formula & system & method & remark & result \\
\hline
F at the (11-22)[1-100] symmetric tilt grain boundary in hcp Ru & substituting for Ru, 4.23 solute atoms per nm² & PBEsol + Landauer transport & the same calculation in r2SCAN missed its lab check on pure metals' clean boundaries; may not be converged & specific resistance added to the clean boundary's 0.29 fΩ m²; specific resistance 0.684 fΩ m²; mean electron reflection probability 53.3 %; Landauer conductance per area 0.7792 ×10¹⁵ S/m² \\
α-quartz SiO2 & Zr_Si–Zr_Si pair, net spin 1 μB at charge +1 and 0 μB at charge 0 & DD-r2SCAN & it has rearranged away from the named sites; the pair isn't bound at some charges & transition level above valence band (+1/0) 2.55 eV; transition level below conduction band (+1/0) 8.03 eV \\
amorphous HfO2 with 6.7 OH per nm² & surface Hf atom (bonded to 7 O, and to Cl of the adsorbate; 3.6 Å below the adsorbate-free surface's top heavy atom) beside intact adsorbed WCl6, coverage 0.84 per nm² & r2SCAN ΔSCF on r2SCAN+rVV10 geometries & its lab check passed, but had no case like this; one small patch, and a learned potential made the glass; at best metastable, as a reacted form is lower; a bond of the surface opens; less sure for a transition metal in a compound & core-level Hf 4f7/2 binding-energy shift (relative to the substrate's own line) 0.43 eV; initial-state part of the Hf 4f7/2 shift (relative to the substrate's own line) 0.53 eV; final-state (screening) part of the Hf 4f7/2 shift (relative to the substrate's own line) -0.10 eV \\
shorted FeCAP made of (001)-oriented Pca21 HfO2 and (100)-oriented, oxygen-terminated RuO2 electrodes & 8 cation planes thick, rutile RuO2 strained to fit the film, abrupt single-domain model, polarization counted from cubic fluorite, polarized from bottom to top, with one O moved from the film's outermost layer into the electrode at the top interface, one per 79 Å², neutral cell, planes counted from the interface that the polarization points away from & r2SCAN+rVV10 & not checked against measurements; an electrode reconstructed & mean cation Bader charge in cation plane 7 2.65 e; mean cation Bader charge in cation plane 8 2.60 e \\
rocksalt Al0.67Sc0.33N co-doped with 2.08% Zn on the cation sublattice and 2.08% O on the anion sublattice & stress-free, one quasi-random Al31Sc16ZnN47O cell & LDA & not checked against measurements & lattice constant a 4.181 Å \\
hydroxyl-covered (0001) face of alpha-Al2O3 with 15.3 bridged OH groups/nm² & band of the O-H stretch of hydrogen-bonded OH bonded to two Al and Ru (the lower in wavenumber of 2 such; one mode per cell) at the reacting site after the step O-H* + Ru(EtCp)2 → O-Ru(EtCp)* + EtCpH, 1.4 nm² cell & rev-vdW-DF2 & not checked against measurements; the product may have lower forms & infrared intensity (per cell, field normal to the surface) 9.7 km/mol \\
pristine Ir(111) & band of the Ir-C stretch of CH3 bonded to Ir (one mode per cell) at the reacting site after the step SiMe3* → SiMe2* + Me* (earlier: SiMe3(NMe2) dissociates at its bond to NMe2), 1.0 nm² cell & r2SCAN+rVV10 & such values missed their lab check in r2SCAN+rVV10; the product may have lower forms & harmonic wavenumber 512 cm-1; harmonic wavenumber with D in place of H 472 cm-1 \\
Si(111) slab with every first-layer Si terminated by a single CH3 & N atom (in N2O; bonded to N, and to C of the surface) of reacted N2O (turned into CH3N2O (with CH3 from the slab, on Si)), coverage 0.87 per nm² & r2SCAN+rVV10 & other products may be lower & bond length N-N 1.22 Å; bond length N-C (to the surface) 1.46 Å; height above the adsorbate-free surface's top heavy atom 1.7 Å \\